| compound | symmetry | method | result |
|---|---|---|---|
| Mg7HgTa4O18 (magnesium mercury tantalum oxide) | P3 | r2SCAN+rVV10 | density 6.92 g/cm³; energy above competing phases 26 meV/atom; cohesive energy 6.21 eV/atom |
| TmHg intermetallic | Pm-3m | DFT-r2SCAN | density 12.74 g/cm³; energy above competing phases -84 meV/atom; states at Fermi level 0.57 per eV per atom |
| La2FeN3 (lanthanum iron nitride) | Immm | DFT-r2SCAN | density 6.97 g/cm³; energy above competing phases -11 meV/atom; cohesive energy 5.68 eV/atom |
| SrTe2Br | Cmcm | r2SCAN+rVV10 | density 5.57 g/cm³; energy above competing phases 39 meV/atom; cohesive energy 3.49 eV/atom; states at Fermi level 0.17 per eV per atom |
| LiBaAgS2 (lithium barium silver sulfide) | P3m1 | r2SCAN+rVV10 | density 4.54 g/cm³; energy above competing phases 29 meV/atom; cohesive energy 4.08 eV/atom |
| MgPd6PbB (magnesium palladium lead boride) | F-43m | DFT-r2SCAN | density 10.65 g/cm³; energy above competing phases 2 meV/atom; cohesive energy 4.37 eV/atom; states at Fermi level 0.48 per eV per atom |
| AuGaS2 | C222 | DFT-PBE | density 6.29 g/cm³; energy above competing phases 105 meV/atom; cohesive energy 3.30 eV/atom; states at Fermi level 0.01 per eV per atom |
| RaHCl | P4/nmm | DFT-r2SCAN | density 5.68 g/cm³; energy above competing phases -41 meV/atom; cohesive energy 3.48 eV/atom |
| NaSc4Se5 (sodium scandium selenide) | R-3m | r2SCAN+rVV10 | density 4.68 g/cm³; energy above competing phases 17 meV/atom; cohesive energy 4.99 eV/atom; states at Fermi level 0.59 per eV per atom |
| Lu(OH)3 | P63/m | DFT-r2SCAN | density 6.54 g/cm³; energy above competing phases 11 meV/atom; cohesive energy 4.90 eV/atom |
| Mg2IrH7 (magnesium iridium hydride) | Fm-3m | DFT-r2SCAN | density 5.60 g/cm³; cohesive energy 2.91 eV/atom |
| Y3In3SnTe7 (yttrium indium tin telluride) | R3 | DFT-r2SCAN | density 5.71 g/cm³; energy above competing phases 82 meV/atom; cohesive energy 3.76 eV/atom |